First-principles data

CuBC₄N₄ in P-43m, Mo_Cu, sublattice concentration 1/4
functional: PBEsol+DMFT
largest screened d-shell local moment in the paramagnetic phase: 0.547 μ_B
maximum short-time (τ = 0) d-shell moment: 1.502 μ_B

intermetallic FePtNi in C2
functional: PBEsol+DMFT
largest screened d-shell local moment in the paramagnetic phase: 2.649 μ_B
maximum short-time (τ = 0) d-shell moment: 2.853 μ_B

intermetallic TaRh in P4/mmm
functional: PBEsol+DMFT
largest screened d-shell local moment in the paramagnetic phase: 0.026 μ_B
maximum short-time (τ = 0) d-shell moment: 1.251 μ_B
quasiparticle mass enhancement factor m*/mb: 1.034

Hf2Co6B in P4/mmm
functional: PBEsol+DMFT
largest screened d-shell local moment in the paramagnetic phase: 0.311 μ_B
maximum short-time (τ = 0) d-shell moment: 1.446 μ_B

MoVS3Te in P-6m2, W substituting for Mo (next to 6 S), 1 in 6
functional: PBEsol+DMFT
largest screened d-shell local moment in the paramagnetic phase: 0.535 μ_B
maximum short-time (τ = 0) d-shell moment: 1.837 μ_B

(100) intermetallic V₂In surface in I4/mmm, 4.7-Å-thick slab
functional: PBEsol+DMFT
largest screened d-shell local moment in the paramagnetic phase: 0.326 μ_B
maximum short-time (τ = 0) d-shell moment: 1.972 μ_B
quasiparticle mass enhancement factor m*/mb: 1.314

cobalt telluride CoTe in P4/nmm, nanosheet, thickness of 3 layers
functional: PBEsol+DMFT
largest screened d-shell local moment in the paramagnetic phase: 0.245 μ_B
maximum short-time (τ = 0) d-shell moment: 1.456 μ_B
quasiparticle mass enhancement factor m*/mb: 1.397

KCrSeTe in R3m, Hᵢ×, 28-site supercell
functional: PBEsol+DMFT
largest screened d-shell local moment in the paramagnetic phase: 3.377 μ_B
maximum short-time (τ = 0) d-shell moment: 3.569 μ_B